Simulation summary

Crystal, Case, Functional, Remark, "Change in work function on coating (the step in the vacuum level, with no band bending) [eV]"
bare anatase TiO2(101), "ordered monolayer of the thiol C4H10S (R-SH → RS* + H*, R = butyl, H* on a surface anion), 3.45 molecules per nm², 2 per cell", optB88-vdW on rev-vdW-DF2 geometries, "this kind of calculation missed its lab check; such changes were mostly too negative; protons moved, so the layer isn't quite the equation's product", -1.17